DFT results

r2SCAN gives Ta3MoCo2B4 (Pmm2, orthorhombic) a net magnetic moment μ of 0.00 μ_B/atom.
r2SCAN predicts that Y2InGe2 (P4/mbm, tetragonal) has a net magnetic moment μ of 0.00 μ_B/atom.